First-principles data

With PET-MAD-S 1.6 (machine-learned potential), we obtain for Li3N (Pm-3m) (+2% uniaxial strain along [001]) a ΔE vs. the undeformed cell of 1.962 meV/atom and a tension-positive uniaxial stress of 2.110 GPa.

With DFT (PBEsol), we obtain for Mg₄SeO₃ (Pm3̄m) a hole conductivity effective mass (directional harmonic mean) of 0.618 mₑ, a shear modulus (VRH average) of 78.53 GPa, a Hill Young's modulus EH of 190.2 GPa, a frequency of the highest optical mode at Γ in the computed cell of 559.4 cm-1, a Voigt-Reuss-Hill Poisson ratio ν_VRH of 0.211 and an isotropic aggregate VP of 7.605 km/s.